Formula; Case; Functional; Remark; Result
amorphous indium gallium zinc oxide with an atomic ratio of In:Ga:Zn = 2:1:1; "In atom (bonded to 6 O; 2.81 Å from the defect) at interstitial H (charge +1; as a hydroxyl; nearest metals In at 2.5 Å, Ga at 2.7 Å, In at 2.7 Å, In at 2.8 Å and In at 3.1 Å)"; LAK on r²SCAN geometries; "such values missed their lab check, which had only other elements; a learned potential made the glass"; quadrupole coupling C_Q of ¹¹⁵In -213 MHz
amorphous indium gallium zinc oxide with an atomic ratio of In:Ga:Zn = 3:2:1; "In atom (neighbours O at 2.11, 2.15, 2.17, 2.23 and 2.25 Å; H at 1.93 Å; nearest metal In at 3.09 Å; 1.93 Å from the defect) at an O vacancy holding one H (charge +1; as H on metal; the missing O was bonded to 2 In and 2 Ga; nearest metals Ga at 2.1 Å, In at 2.2 Å, In at 2.2 Å, Ga at 2.4 Å and In at 3.5 Å)"; HSE06 on r²SCAN geometries; "such values missed their lab check, which had only other elements; a learned potential made the glass"; "quadrupole coupling C_Q of ¹¹⁵In 83 MHz; field-gradient asymmetry η 0.85"
a single Ir adatom at an A step (with a square microfacet) of Rh(111); -; transition-state theory on r²SCAN+rVV10 with PBEsol's prefactor; "this method missed its lab check on barriers; the adatom is metastable, as it's lower once it enters or rearranges the surface; the slab's magnetism may be an artefact"; "rate per path of hopping along the step's foot (25 °C) 0.0021 s⁻¹; rate per path of hopping along the step's foot (100 °C) 2.4 s⁻¹; rate per path of hopping along the step's foot (250 °C) 7400 s⁻¹; rate per path of hopping along the step's foot (400 °C) 630000 s⁻¹"
Al(CH3)3 on Al/Ni-terminated NiAl(110) in the presence of preadsorbed CH3 (5.3 × 10¹⁴ cm⁻²); 0.94 nm² cell; r²SCAN+rVV10//rev-vdW-DF2; the same calculation in rev-vdW-DF2 missed its lab check on clean surfaces; "adsorption energy (negative if bound) -1.13 eV; change in adsorption energy from the clean surface (positive if weaker) -0.05 eV"